Computed values

Compound  Theory  Remark  Result
the reaction CH3N(CH2)CH3* → CH3N(CH2)CH2* + H* on Al/Ir-terminated IrAl(110)  optB88-vdW//rev-vdW-DF2  not checked against measurements  reaction energy relative to isolated adsorbed species, without coadsorbate interactions -0.39 eV
one rhodium atom on an unsupported, defect-free monolayer of 1T-TiS2  rev-vdW-DF2 on r²SCAN+rVV10 geometries  not checked against measurements  cross-layer diffusion barrier starting at the landing site 1.67 eV